DFT results

gas-phase DEA channel Zr(SiCl₃)Cl₃ + e⁻ → Zr(SiCl₃)Cl₂⁻ (rearranged) + Cl
functional: r2SCAN-D4//ωB97X-D3(BJ)
remark: not checked against measurements
thermochemical threshold at 0 K: 1.04 eV

perovskite phase of CaHfO₃, (111) film at +2% biaxial strain, space group P21/c, pseudocubic axes a ≤ b ≤ c, single domain at 0 K and fixed strain
functional: PBEsol
remark: not checked against measurements
⟨ε_s⟩: 35.3
out-of-plane static κ: 34.2
total (electronic + ionic) dielectric constant along a: 27.3
static κ along the b axis: 27.3
static dielectric constant along c: 51.3